{"compound": "dried amorphous SiO2, with strained, exposed Si and 1.4 free OH per nm²", "system": "Si atom (in H5Si2; bonded to 2 H and Si, and to O of the surface) of reacted Si2H6 (split into H5Si2 (on O) and H (on Si)), coverage 0.69 per nm²", "method": "HSE06 ΔSCF on r²SCAN+rVV10 geometries", "remark": "not checked against measurements; one small patch, and a learned potential made the glass; the surface is metastable, as it has a lower form; other products may be lower", "Si 2p3/2 binding energy shift relative to Si bonded to 3 H and Si in gas-phase Si2H6 [eV]": 0.11}
{"compound": "Mn-doped polar orthorhombic ZrO2 (Pca2₁) with Mn on 9.38% of cation sites and charge-compensating vacancies on 4.69% of O sites", "system": "fully relaxed (zero stress), one Zr29Mn3O61 SQS realization, single ferroelectric domain, Voigt axes 1 ∥ long lattice vector and 3 ∥ P counted from fluorite", "method": "r²SCAN+rVV10", "remark": "not checked against measurements; a more distorted form of the stress-free polar phase is lower", "stiffness matrix element C11 [GPa]": 305, "stiffness matrix element C22 [GPa]": 361, "stiffness matrix element C33 [GPa]": 348, "stiffness matrix element C23 [GPa]": 123, "stiffness matrix element C13 [GPa]": 96, "stiffness matrix element C12 [GPa]": 127}
{"compound": "slab of Al0.25Ga0.75N with SiO2-covered polar faces", "system": "model's 4 Ga atoms bonded to three O and one N in the amorphous SiO2 in a stack", "method": "PBEsol on HSE06 geometries", "remark": "atoms' shifts narrowly missed their lab check; one small model of the interface; includes this model's interface dipole", "average Ga 2p binding-energy shift in the initial-state approximation, referenced to the mean of the gallium atoms inside the Al0.25Ga0.75N [eV]": -0.63, "minimum gallium 2p binding energy shift excluding final-state effects, measured from the average line inside the Al0.25Ga0.75N [eV]": -0.85, "Ga 2p core-level BE shift (initial state, highest value, relative to the mean inside the Al0.25Ga0.75N) [eV]": -0.29}
{"compound": "the gas-phase ion-pair formation e⁻ + NbFCl2 → NbFCl⁺ + Cl⁻ + e⁻", "method": "B2GP-PLYP-D3(BJ)//ωB97X-D3(BJ)", "remark": "not checked against measurements", "thermodynamic threshold (T = 0 K) [eV]": 8.98}
{"compound": "the gas-phase dissociative electron attachment e⁻ + MoCp(CO)(NO) → MoCp(NO)⁻ + CO", "method": "B2GP-PLYP-D3(BJ)//ωB97X-D3(BJ)", "remark": "not checked against measurements; the double hybrid and the other functionals disagree; spin-contaminated", "thermodynamic threshold (T = 0 K) [eV]": 1.71}
{"compound": "bare Ru(0001) surface", "system": "tricarbonyl(1,3-cyclohexadiene)ruthenium adsorbed on a full inhibitor layer of (dimethylamino)trimethylsilane (bound by SiMe3(NMe2) → SiC5H14N* + ½ H2; 1.9 per nm²), surface cell area 1.57 nm²", "method": "transition-state theory on optB88-vdW//r²SCAN+rVV10", "remark": "not checked against measurements; it binds more strongly between the inhibitors; with estimated vibrations", "log10 of the rate constant for non-dissociative desorption in s⁻¹ at 150 °C": 12.2}
{"compound": "interstitial H near the interface of pseudomorphic Si0.5Ge0.5 on Si(001)", "system": "7.4 Å into the Si0.5Ge0.5 from interface 1, bonded to 1 Ge + 1 Si at charge +1, bonded to 1 Si at charge -1", "method": "hybrid DFT (HSE06)", "remark": "one site in one model; a metastable level; this method missed its lab check", "trap energy ET − EV for the +1/0 transition, with respect to the Si0.5Ge0.5 valence band [eV]": 0.52, "(+1/0) charge transition level below the CBM of Si0.5Ge0.5 [eV]": 0.21, "energy of the +1/0 charge transition level above the valence-band maximum of silicon [eV]": 1.03, "CTL (+1/0) depth below the Si CBM [eV]": 0.09}
{"compound": "bare Pt(111) surface", "system": "MoO2Cl2 adsorbed on a full inhibitor layer of butanethiol (bound by BuSH → C4H9S* + ½ H2; 5.4 per nm²), less one molecule per cell,, supercell area 1.67 nm², p_gas = 10 Pa", "method": "transition-state theory on r²SCAN+rVV10", "remark": "not checked against measurements; it binds more strongly between the inhibitors; rates may be too high at low temperature; the adsorbed precursor is ionized, so this holds only at about one per cell; with estimated vibrations", "log10 of the equilibrium site occupancy (fraction of sites) by the intact molecule at 400 °C, neglecting reactions": -5.3}
{"compound": "gaseous CuBr", "system": "name: copper monobromide", "method": "ωB97M-V without VV10//ωB97X-D3(BJ)", "remark": "not checked against measurements", "electronic contribution to the mean static polarizability [Å^3]": 6.89}
{"compound": "BiScO3 in its defect-pyrochlore form", "system": "P1, fully optimized at zero pressure", "method": "r²SCAN+rVV10", "remark": "not checked against measurements; the defect-pyrochlore cell is partly reconstructed; the defect-pyrochlore cell's phonons weren't tested", "smallest unit cell dimension [Å]": 8.964, "length of the intermediate cell axis [Å]": 11.285, "longest lattice parameter [Å]": 11.795, "volume per formula unit [Å^3]": 74.20, "maximum atomic displacement from ideal positions [Å]": 2.53}
{"compound": "gaseous TaCl3(dmp)", "system": "name: trichloro(3-dimethylaminopropyl)tantalum", "method": "ωB97M-V//ωB97X-D3(BJ)", "remark": "not checked against measurements", "adiabatic ionisation energy [eV]": 6.17}
{"compound": "beta-Si3N4", "system": "Zr substitutional on Si", "method": "G₀W₀@r²SCAN + r²SCAN relaxation energies", "remark": "less sure for a partly filled d or f shell; a charge may not be stable; an unsure finite-size correction; the carriers may be the host's own; the host's gap may be too narrow; not converged with the cell's size; not checked against measurements", "(4−/2−) defect level above the top of the valence band [eV]": 6.05}
{"compound": "amorphous HfO2 with 6.7 OH per nm²", "system": "C atom (bonded to 3 H and O) of intact adsorbed MeOH, coverage 0.84 per nm²", "method": "PBEsol ΔSCF on r²SCAN+rVV10 geometries", "remark": "not checked against measurements; one small patch, and a learned potential made the glass", "C 1s CLS (reference: C bonded to 3 H and O in gas-phase MeOH) [eV]": -1.36}
{"compound": "wurtzite Al0.67Sc0.33N with Ga on 16.7% of the cation sites", "system": "(0001) film at +3% biaxial strain, one quasi-random Al24Sc16Ga8N48 cell, single domain", "method": "r²SCAN+rVV10", "frozen-ion piezoelectric constant e33 [C/m²]": -0.38, "internal-strain contribution to the piezoelectric constant e33 [C/m²]": 3.79, "clamped-ion C33 [GPa]": 330}
{"compound": "isolated system of one neutral helium atom and one neutral selenium atom", "system": "b = 0 trajectory on the lowest electronic state found, as a function of relative translational energy", "method": "scalar-relativistic r²SCAN", "remark": "not checked against measurements", "distance of closest approach r0 at E = 1000 eV [Å]": 0.2337, "distance of closest approach r0 at E = 3000 eV [Å]": 0.1336}
{"compound": "the aqueous cleavage of the Si-Si bond of SiH2F-SiH3 (a cluster model of silicon) by OH⁻", "system": "3 further explicit waters, etchant at 1 mol/L, associative path", "method": "LC-ωPBE-D3(BJ)/SMD//B3LYP-D4", "remark": "this method missed its lab check; rough, as its top isn't a saddle", "ΔG‡(25 °C, largest rise from reactants or any earlier minimum) [kJ/mol]": 40.5, "lg(k/s⁻¹) per bond from Eyring theory at 25 °C and c(etchant) = 1 mol/L": 5.7}
{"compound": "β-Nb3Br8", "method": "RPBE//rev-vdW-DF2", "remark": "not checked against measurements; open d shells are described poorly without a U", "harmonic-phonon reaction enthalpy for formation from solid Nb and Br2 gas (298 K, 1 bar) [eV atom⁻¹]": -0.864}
{"compound": "gas-phase reaction ScCl2(NMe2) → ScCl2 + NMe2", "method": "a collision-limit estimate on ωB97M(2)//PBE0-D3(BJ)", "remark": "not checked against measurements", "log10(k∞,max/s⁻¹) at 200 °C": -22.5, "log10(k∞,max/s⁻¹) at 300 °C": -15.2, "log10(k∞,max/s⁻¹) at 400 °C": -10.1}
{"compound": "amorphous In-Ga-O with In:Ga = 2:1", "system": "O atom (bonded to 3 In and 1 Ga; 2.55 Å from the defect) at interstitial H (charge -1; as H on metal; nearest metals In at 1.8 Å, In at 2.2 Å, In at 2.5 Å, In at 3.0 Å and In at 3.2 Å)", "method": "DFT (r2SCAN)", "remark": "such values missed their lab check; a learned potential made the glass; usually not the lowest form at this charge; includes a lasting rearrangement of the glass", "NQCC C_Q for ¹⁷O [MHz]": -3.39, "electric field gradient asymmetry parameter": 0.15}
{"compound": "B at the coincidence interface of Cu(111) with bcc Ta(110)", "system": "one solute atom per 0.78 nm², matched at 14:10 surface cells, rotated by 10.2°, Ta strained by 3.1% and -2.7%", "method": "DFT (r2SCAN)", "remark": "this method missed its lab check; an idealized interface, with no sites tried inside the Ta; the conductor would break within itself first", "solute-induced change in the work of separation per solute atom in the Rice-Wang model, solute on the Cu side after fracture (negative = embrittling) [eV]": 1.54, "change in work of separation per unit area (solute on the Cu fracture surface) [J m-2]": 0.32}
{"compound": "isolated system of one neutral bromine atom and one neutral tin atom", "system": "zero of energy at infinitely separated atoms, lowest electronic state obtained", "method": "scalar-relativistic Hartree-Fock", "remark": "not checked against measurements", "interaction energy at a separation of 2.2 Å [eV]": -1.371}
{"compound": "gaseous PN", "system": "name: phosphorus mononitride", "method": "ωB97M-V//ωB97X-D3(BJ)", "remark": "not checked against measurements", "adiabatic ionisation energy [eV]": 11.86, "vertical electron affinity [eV]": 0.03, "EA (adiabatic) [eV]": 0.13, "E(neutral) − E(anion) at the anion's equilibrium geometry [eV]": 0.23}
{"compound": "wurtzite GaN", "system": "B substitutional on Ga, charge 0, C3v symmetry, local vibrational mode: the 4th highest of 4, in a phonon gap", "method": "DFT (r2SCAN)", "remark": "its lab check passed, but had no case like this", "¹¹B→¹⁰B isotope shift of the harmonic frequency for the defect's B atom [cm-1]": 4.3}
{"compound": "Yb-doped polar orthorhombic Hf0.5Zr0.5O2 (Pca2₁) with Yb on 12.5% of cation sites and charge-compensating vacancies on 3.12% of O sites", "system": "fully relaxed (zero stress), one Hf14Zr14Yb4O62 SQS realization, single ferroelectric domain, Voigt axes 1 ∥ long lattice vector and 3 ∥ P counted from fluorite", "method": "hybrid DFT (HSE06)", "remark": "not checked against measurements; functionals disagree widely", "stress-form piezoelectric constant (e33) [C/m²]": -0.39}
{"compound": "t-phase ZrO2 (P42/nmc) with 18.8% Fe (cation-site basis) and 4.69% compensating O vacancies (O-site basis)", "system": "cell and ions relaxed to zero stress, single Zr26Fe6O61 SQS cell", "method": "hybrid DFT (HSE06)", "remark": "not checked against measurements; the tetragonal cell is distorted, and is tetragonal only on average", "average high-frequency dielectric constant ε∞": 4.77}
{"compound": "ilmenite KNbO3", "system": "unstressed R-3 structure", "method": "r²SCAN+rVV10", "remark": "not checked against measurements; the ilmenite-type cell's phonons weren't tested", "average length of the bonds to potassium [Å]": 2.705, "effective coordination number (ECoN) of K": 6.3, "average length of the bonds to niobium [Å]": 1.975, "effective coordination number (ECoN) of Nb": 5.5}
{"compound": "chlorine-terminated Si(001)-2×1 surface with one carbon atom just beneath the reaction site", "system": "reaction SiCl2(g) + Cl* → SiCl3* (insertion in a surface bond) at a surface Si atom, 2.36 nm² supercell", "method": "r²SCAN+rVV10", "remark": "not checked against measurements", "energy of adsorption before reaction, with negative values for bound states [eV]": -0.31, "E(product) − E(separated reactants) [eV]": -1.38}
{"compound": "(001) face of silicon (2×1 structure, rest of the surface covered with H)", "system": "band of the Ge-H stretch of GeH bonded to Ge and two Si (one mode per cell) at the reacting site after the step SiH3CH3(g) → SiH2CH3* + H* (at the two atoms of one dimer (bare Ge and bare Ge)), 2.4 nm² surface cell", "method": "r²SCAN+rVV10", "remark": "the product may have lower forms", "average length of the stretching bonds [Å]": 1.539, "longitudinal Cartesian force constant between the bonded atoms [eV/Å²]": 15.1}
{"compound": "Cl substituting for Si at the (131) twin boundary in C54 TiSi2", "system": "one solute atom per 0.73 nm², with a the shortest axis and c the longest", "method": "DFT (PBEsol)", "remark": "not checked against measurements", "solute-induced change in the work of separation per solute atom in the Rice-Wang model, lowest-energy site on either fracture surface (negative = embrittling) [eV]": -2.90}
{"compound": "substitutional N at the O site in low-density amorphous InGaZnO4 (ρ = 5.24 g/cm³)", "system": "Fermi level at the conduction band edge, reference states ½N2 and ½O2, oxygen site with original nearest neighbors Ga (1.82 Å) and In (2.15, 2.19 Å)", "method": "DFT (r2SCAN)", "remark": "a learned potential made the glass; not checked against measurements, and a related check on crystals missed; one site in one model", "E^f (q = +1) [eV]": 6.12, "E^f (q = -1) [eV]": 4.59}
{"compound": "initially bare Al(110), after adsorbing 2.2 O per nm²", "system": "reaction O(g) → O(surface), 0.90 nm² cell", "method": "r²SCAN+rVV10", "remark": "this method missed its lab check", "mean energy of reaction for building up this coverage from zero [eV]": -7.19}
{"compound": "wurtzite AlN with Mg on 8.33% of the cation sites and Ti on 8.33% of the cation sites", "system": "(0001) film at 0% biaxial strain, one quasi-random Al40Mg4Ti4N48 cell, uniform polarization reversal through the layered hexagonal structure", "method": "DFT (r2SCAN)", "remark": "not checked against measurements", "energy barrier for polarization reversal [meV per formula unit]": 325.7, "relative energy of the reversed state (initial state = 0, dopants not redistributed) [meV per formula unit]": 5.8, "Ps = ΔP/2 along the c axis [μC/cm²]": 128.9}